Calculated properties

Crystal	Symmetry	Functional	C11 [GPa]	C12 [GPa]	C13 [GPa]	C33 [GPa]	C44 [GPa]	C66 [GPa]
Cu2AlBS4	I-4	r2SCAN meta-GGA	144	77.0	83.8	155	64.8	67.2